DFT (r2SCAN) run on SrGe2 (strontium digermanide) in Imma finished: ρ_calc = 5.03 g/cc, cohesive energy = 3.70 eV per atom, DOS at the Fermi level = 0.335 per eV per atom
DFT (r2SCAN) run on Nb-Co-Au-Ga compound Nb5CoAuGa in Fmmm finished: E_form = -0.19 eV per atom
the RPA on formation and cohesion (on PBEsol's orbitals) run on Ru2TiSi in Fm-3m (remark: from hcp Ti) finished: ΔEf^RPA = -0.89 eV per atom
r²SCAN+U+rVV10 run on Mg4NiO4(OH)2 in P-3m1 (remark: the magnetic order is undecided) finished: magnetic moment per atom = 0.15 μ_B/atom